compound; symmetry; case; theory; remark; result
aqueous conversion of [Cu(C3H4N2)2(OH)(H2O)2]⁺ (square pyramidal, doublet, ligand bound by 2 ring N, protonated at ring N ×2) to [Cu(C3H3N2)(C3H4N2)(H2O)3]⁺ (square pyramidal, doublet, ligand bound by 2 ring N, protonated at ring N); -; "balanced by liquid water; ligand, in any protonation state: pyrazole"; ωB97M-V/SMD//B3LYP-D4 with no outer waters; not checked against measurements; standard Gibbs energy change at 25 °C 9.1 kJ/mol
low quartz (O2Si); -; Bi substituting for Si, charge 0, spin 1/2, about C1 symmetry, nucleus: Si with 4 O at 1.59 to 1.63 Å, 1.62 Å from the atom with the most spin; DD-PBE0 on HSE06 geometries; the isotropic part lacks core polarization; "isotropic ²⁹Si hyperfine coupling a 11.3 MHz; axial ²⁹Si hyperfine coupling b (A∥ = a + 2b) -1.26 MHz"
c-BN; -; C–Mg defect pair (C_B–Mg_B), lowest formation energy configuration for each q; DFT-HSE06; "a charge isn't stable at this strain; not checked against measurements"; transition level above the valence band top at +2% biaxial strain in the (001) plane in the most favourable orientation (+1/0) -0.063 eV
zinc blende GeSi; -; vacancy–O defect pair (V_Si–O_i), ordered compound, not a random alloy, M_tot(q = 0) = 0 μB, M_tot(q = -1) = 1 μB; DD-r2SCAN; the same atoms are lower as another defect; "transition level above valence band (0/-1) 0.46 eV; transition level below conduction band (0/-1) 0.64 eV"
cubic Al3Sc; Pm-3m; L1₂, (001) plane, [100] shear direction, other stresses zero; DFT-r2SCAN; "this method missed its lab check; in r2SCAN an instability sets in before the peak"; ratio of the ideal strength to the shear modulus 0.132
fluorine-terminated germanium (110) with one Ge-F bond per top-layer atom; -; "etch step (*Ge)(*GeF)GeF2 + HCl(g) → (*Ge)GeClF2 + *GeHF (HCl breaking the Ge-Ge chain bond; once the site has reacted with 1 F2), 1.36 nm² supercell"; transition-state theory on RPBE//r2SCAN+rVV10; r2SCAN+rVV10 missed its lab check on barriers; "log10 of the rate of crossing the barrier in s⁻¹ (from the gas at 1 Torr, per free site, 25 °C) -18.9; log10 of the rate of crossing the barrier in s⁻¹ (from the gas at 1 Torr, per free site, 250 °C) -9.3; log10 of the rate of crossing the barrier in s⁻¹ (from the gas at 1 Torr, per free site, 600 °C) -4.1"
a single Zr adatom at an A step (with a square microfacet) of Ir(111); -; -; DFT-PBEsol; the same calculation in r2SCAN+rVV10 missed its lab check on barriers; "hopping barrier on the upper terrace 0.397 eV; hopping barrier along the step's foot 0.610 eV; barrier for descending the step by a hop, from its upper edge 0.844 eV; Ehrlich-Schwoebel barrier by a hop (descent saddle less terrace saddle) 0.613 eV; barrier for descending the step by exchange, from its upper edge 0.848 eV; Ehrlich-Schwoebel barrier by exchange (descent saddle less terrace saddle) 0.616 eV"
gaseous TiF4(NCMe); -; name: (acetonitrile)tetrafluorotitanium; binary-encounter-Bethe (BEB) theory on G0W0 levels//ωB97X-D3(BJ); not checked against measurements; "total electron-impact ionization cross section at 200 eV 12.4 Å²; total electron-impact ionization cross section at 500 eV 7.99 Å²; total electron-impact ionization cross section at 1000 eV 5.03 Å²"
H3PO4-mediated Sc–N bond scission in the ScN model cluster Sc(OH)2(H2O)-NHSc(OH)2(H2O) in water; -; pathway with the entering group first bound to the metal, at 1 M etchant with 3 more explicit waters; r2SCAN-D4/SMD//B3LYP-D4; "this method missed its lab check; the change with temperature is unreliable; the metal has fewer neighbors than in many solids, so may react far more easily than its film; the metal may hold too few waters; ωB97M-V's barriers on metals are below measured ones; forms with a further bridge, which can be much lower, were left out"; "log10 of the Eyring rate per bond in s⁻¹ (80 °C, 1 mol/L of etchant) 4.2; log10 of the Eyring rate per bond in s⁻¹ (160 °C, 1 mol/L of etchant) 5.8"
pristine (010) facet of β-phase Ga2O3; -; N atom (bonded to 2 C and Hf) of intact adsorbed Hf(NMe2)4, areal coverage of 0.73 per square nanometer; r2SCAN+rVV10; "the surface is metastable, as it has a lower form; partly dissociated, with a bond stretched by over 18%; a bond of the surface opens"; "bond length N-C 1.45 Å; bond length N-Hf 2.10 Å; height above the adsorbate-free surface's top heavy atom 3.7 Å"
hydrogen-terminated silicon (111) with one Si-H bond per top-layer atom; -; etch step H2O2(g) → H2O (near the surface, with no covalent bond to it) + O (on a further Si), with the surface's Si-Si parted, and Si-H formed (the first reaction of H2O2 near the Si-Si back bond of (*Si)3Si(OH)), 1.15 nm² supercell; transition-state theory on r2SCAN+rVV10; "this method missed its lab check on barriers; another bond may react more easily"; "log10 of the rate of crossing the barrier in s⁻¹ (from the gas at 1 Torr, per free site, 25 °C) -3.8; log10 of the rate of crossing the barrier in s⁻¹ (from the gas at 1 Torr, per free site, 250 °C) -1.5; log10 of the rate of crossing the barrier in s⁻¹ (from the gas at 1 Torr, per free site, 600 °C) 0.0; log10 of the rate constant of crossing the barrier in s⁻¹ (from the adsorbed state, 25 °C) 0.2; log10 of the rate constant of crossing the barrier in s⁻¹ (from the adsorbed state, 250 °C) 5.5; log10 of the rate constant of crossing the barrier in s⁻¹ (from the adsorbed state, 600 °C) 8.3"
wurtzite BeO; P63mc; interstitial Pt; DFT-r2SCAN; "the spin is unsure; a lower state may be missing"; "unpaired electrons (charge +4) 0.0; unpaired electrons (charge +3) 1; unpaired electrons (charge +2) 0.0; unpaired electrons (charge +1) 1; unpaired electrons (charge 0) 0.0; unpaired electrons (charge -2) 0.0"
Si dangling bond back-bonded to two Si and one O near the HfO2/Si(001) interface; -; 0.4 Å into the Si from interface 1, the upper (001) face of Si against HfO2, total charge 0, reaction: Si-H + H′2 → Si-H′ + HH′; RPBE; "one path at one site in one model; the products have a lower arrangement; the same calculation in HSE06 missed its lab check"; "reverse barrier 1.85 eV; reaction energy (final less initial state) 0.10 eV"
R3m-phase InGaZnO4 doped on the Zn site at Ge/(Ge + Zn) = 11.1 at.% (1.4×10²¹ Ge atoms/cm³); -; crystalline, separate Ga and Zn layers, periodic dopants (q = 0, site sym. m), undoped r2SCAN cell, w/o SOC; TASK on r2SCAN geometries; not checked against measurements; number of free electrons per dopant 2
m-HfO2; -; Sn–Sn defect pair (Sn_Hf–Sn_Hf), charge +1, spin 1/2, about C1 symmetry, nucleus: Hf with 7 O at 2.03 to 2.21 Å, 2.18 Å from the atom with the most spin; PBEsol on HSE06 geometries; the isotropic part lacks core polarization; "isotropic ¹⁷⁷Hf hyperfine coupling a -10.5 MHz; axial ¹⁷⁷Hf hyperfine coupling b (A∥ = a + 2b) -0.31 MHz"
pristine Co(0001) surface; -; reaction SiCl4 → SiCl3* + Cl* (dissociative adsorption), surface cell area 0.84 nm²; RPBE//r2SCAN+rVV10; r2SCAN+rVV10 missed its lab check on barriers; "activation barrier (from the adsorbed state) 0.99 eV; transition-state energy (relative to the separated reactants) 1.42 eV; overall barrier (largest rise from any state to a later one) 1.42 eV"
low-density amorphous InGaZnO4 (4.75 g/cm³); -; "O atom (bonded to 3 In; 2.42 Å from the defect) at two interstitial H from a split H2 (charge 0; as one H on metal and a hydroxyl; the metals nearest to either H are Zn at 1.9 Å, In at 1.9 Å, Ga at 2.4 Å, In at 2.5 Å and Zn at 3.2 Å)"; DFT-r2SCAN; "not checked against measurements; a learned potential made the glass; with the core hole its sign may differ"; "initial-state O 1s binding-energy shift (relative to its element's mean in the defect-free film) 0.82 eV; initial-state O 1s binding-energy shift (relative to the same atom without the defect) 0.59 eV"
a-InGaZnO (In:Ga:Zn = 1:3:6); -; "O atom (bonded to 2 Ga and 1 Zn; 3.47 Å from the defect) at interstitial H (charge -1; as H on metal; nearest metals Ga at 1.6 Å, Ga at 2.0 Å, Ga at 2.9 Å, In at 3.0 Å and Zn at 3.3 Å)"; HSE06 on r2SCAN geometries; "such values missed their lab check; a learned potential made the glass; usually not the lowest form at this charge"; quadrupole coupling C_Q of ¹⁷O 5.98 MHz
gaseous CrOCl4; -; name: tetrachlorooxochromium; G0W0@ωB97X-D3(BJ)//ωB97X-D3(BJ); "not checked against measurements; spin-contaminated"; "binding energy of occupied level 7 (counted from the highest, with levels of like energy grouped) 12.3 eV; binding energy of occupied level 8 (counted from the highest, with levels of like energy grouped) 12.5 eV; binding energy of occupied level 9 (counted from the highest, with levels of like energy grouped) 12.5 eV; binding energy of occupied level 10 (counted from the highest, with levels of like energy grouped) 13.4 eV; binding energy of occupied level 11 (counted from the highest, with levels of like energy grouped) 13.5 eV; binding energy of occupied level 12 (counted from the highest, with levels of like energy grouped) 13.5 eV"
adsorbate-free Mo(110); -; "C atom (in C8H20N2Si; bonded to 3 H and C; 4.0 Å above the adsorbate-free surface's top heavy atom; one of 2 alike) of reacted SiH2(NEt2)2 (split into C8H21N2Si (on Mo) and H (on Mo)), areal coverage of 0.65 per square nanometer"; RPBE ΔSCF on r2SCAN+rVV10 geometries; "its lab check passed, but had no case like this; other products may be lower"; core-level C 1s binding energy (from the Fermi level, calibrated to one measured line) 284.69 eV
a-HfO2/1L-WS2 heterostructure; -; "O atom (bonded to 3 Hf at 2.04 to 2.51 Å; 1.9 Å from the defect's centre; 2.8 Å into the amorphous HfO2 from the interface) at an O vacancy (charge +2; 2.1 Å into the amorphous HfO2 from the interface) in a stack"; r2SCAN ΔSCF on HSE06+D3(BJ) geometries; "atoms' shifts narrowly missed their lab check; one small model of the interface; includes a wider rearrangement of the stack"; core-level O 1s binding-energy shift (relative to the same atom without the defect) 0.53 eV
Re diffusion in bulk fcc Rh; -; -; DFT-PBEsol; "the same calculation in r2SCAN missed its lab check; not relaxed in its magnetic state"; energy of the pair of substitutional Re and a vacancy on Rh sites above the most stable state of Re there 1.99 eV
zinc blende AsGa; F-43m; Be–vacancy defect pair (Be_Ga–V_As), lowest formation energy configuration for each q; DFT-r2SCAN; -; "transition level above valence band (+2/0) 0.06 eV; pressure coefficient of the transition level's height above the valence band (+2/0) -92 meV/GPa; pressure coefficient of the transition level's depth below the conduction band (+2/0) 203 meV/GPa"
Al(acac)(CH3)2 adsorbed on Al/Cu-terminated θ-CuAl2(101); -; acac: acetylacetonate; rev-vdW-DF2; this method missed its lab check; "adsorption energy (negative if bound) -1.16 eV; formation energy (against Al(s), CH4(g), H2O(g) and H2(g)) 3.51 eV"
a parallel bilayer of MoSi2N4 sliding from AbBcBbA BcCaCcB to AbBcBbA CaAbAaC stacking; -; at +2% biaxial strain, sites lettered from the bottom, anions in capitals; DFT (LDA); not checked against measurements; "energy of a shear domain wall (Frenkel-Kontorova model) 1.531 eV/nm; energy of a tensile domain wall (Frenkel-Kontorova model) 2.529 eV/nm; width of a tensile domain wall (Frenkel-Kontorova model) 11.73 nm"
TiSi; Pnma; Au migration by the interstitial mechanism, axes b < c < a; DFT-r2SCAN; -; "Bader charge of Au (in the lowest state) -1.85 e; magnetic moment of Au (in the lowest state) 0 μB; relaxation volume (in the lowest state) 25.4 Å³; shortest Au-Si distance (in the lowest state) 2.30 Å; shortest Au-Ti distance (in the lowest state) 2.66 Å"
orthorhombic Ni2Si; Pnma; Cr diffusion by exchange with a vacancy, substitutional on the Ni site, paired with a Ni vacancy, b < a < c setting, chemical potentials limited by the elemental phases or spontaneous vacancy formation, competing compounds neglected; PBEsol on r2SCAN geometries; "the same calculation in r2SCAN missed its lab check; diffusion in real samples may be far faster"; "activation energy of diffusion with equilibrium vacancies (Ni-rich) 2.59 eV; activation energy of diffusion with equilibrium vacancies (Si-rich) 1.65 eV"
bare Ni(111); -; ordered monolayer of the alkyne C12H5F17 (R-C≡CH → RCC* + ½ H2, R = 1H,1H,2H,2H-perfluorodecyl), 3.21 molecules per nm², 1 per cell; BEEF-vdW on rev-vdW-DF2 geometries; "not checked against measurements; uncertain by about 0.2 μB"; change in the ferromagnetic slab's spin moment on coating -1.2 μB per molecule
Si/h-BN (one atom on a pristine free-standing monolayer); -; -; transition-state theory on rev-vdW-DF2 on r2SCAN+rVV10 geometries; "not checked against measurements; bonds of the sheet break open; the atom probably desorbs more easily than it passes; assumes that the spin changes freely; rough, by a factor of ten or more; no tunnelling"; "log10 of the rate of crossing the barrier through the sheet in s⁻¹ (from where it lands, 25 °C) -75.6; log10 of the rate of crossing the barrier through the sheet in s⁻¹ (from where it lands, 400 °C) -27.2"
Nb_W in a-Ta40W35Si25; -; site average; RPBE on r2SCAN geometries; "not checked against measurements; a learned potential made the glass; only 2 sites gave a value"; substitution energy (against bulk Nb and bulk W) -0.34 eV
3C-SiC; F-43m; B on C's site next to P on Si's site, 3C polytype, charge 0, C3v symmetry, atom: the defect's B, with 1 P and 3 Si as neighbours; RPBE at r2SCAN's lattice; -; single-atom (Einstein) wavenumber (stiffest axis, with all other atoms held) 813 cm-1
B-site-doped BAs (F-43m) with 5.7×10²⁰ Ge atoms per cm³ (1.56% of that sublattice); -; neutral dopants arranged periodically, fixed undoped r2SCAN cell, without spin-orbit interaction; DFT-r2SCAN; the same calculation in HSE06 missed its lab check; "calculated change in the band gap (undoped host with as many electrons in jellium) -0.005 eV; optical effective mass (undoped host with as many electrons in jellium) 0.330 m_e; unscreened plasma energy (undoped host with as many electrons in jellium) 1.55 eV"